First-principles data

francium rubidium tantalum telluride FrRb$_2$TaTe$_4$ [I$\bar{4}$2m], neutral missing tantalum atom, 32-atom supercell, elemental reference states by hybrid DFT (HSE06) (remark: doubtful: it includes the strain energy of another functional's geometry) -> defect formation energy 4.65 eV